Crystal & Case & Functional & Remark & Minimum Ti–Mo separation [Å] & Titanium solute charge by Bader partitioning [e] & Increase in normal expansion over the pure, solute-free grain boundary [Å] \\
\hline
Ti at the Σ5 (310)[001] symmetric tilt grain boundary in bcc Mo & substituting for Mo, 1.27 solute atoms per nm² & r2SCAN & the solute's site lies off the boundary plane & 2.64 & 1.19 & 0.00 \\